Compound, Symmetry, Theory, Remark, Result
BaMnF5, P212121, HSE, -, calculated minimum direct band gap 3.74 eV
tetragonal LaCeCu2O2Te2, "P4mm, tetragonal", HSE, -, calculated minimum direct band gap 2.15 eV
In2SbP, Cm, HSE, -, calculated minimum direct band gap 0.51 eV; calculated fundamental gap including spin–orbit effects 0.40 eV; calculated smallest direct gap including spin–orbit coupling (SOC) 0.40 eV
monoclinic MnNbCl6, "C2/c, monoclinic", HSE, -, calculated minimum direct band gap 1.64 eV
trigonal CsRbUCl6, "P-31c, trigonal", HSE, -, calculated minimum direct band gap 3.32 eV
monoclinic Li2NdPmSe4, "P2/m, monoclinic", HSE, 4f levels left out, calculated minimum direct band gap 2.13 eV
monoclinic Ag3WBr2Cl6, "C2/m, monoclinic", HSE, -, calculated minimum direct band gap 0.54 eV
tetragonal Cs3Pb2Cl7, "I4/mmm, tetragonal", r2SCAN+rVV10, -, calculated minimum direct band gap 2.72 eV; calculated fundamental gap including spin–orbit effects 1.71 eV
C19H13IN2O2, P21, HSE, -, calculated minimum direct band gap 3.46 eV; calculated fundamental gap including spin–orbit effects 3.43 eV; calculated smallest direct gap including spin–orbit coupling (SOC) 3.43 eV
Ba2Ag2CuMgF14, C2/c, r²SCAN, -, calculated minimum direct band gap 0.20 eV
triclinic C12H9BrN2, "P-1, triclinic", HSE, -, calculated minimum direct band gap 2.07 eV; calculated fundamental gap including spin–orbit effects 1.99 eV
C12H12N2O8S, P-1, HSE, -, calculated minimum direct band gap 4.17 eV; calculated fundamental gap including spin–orbit effects 4.17 eV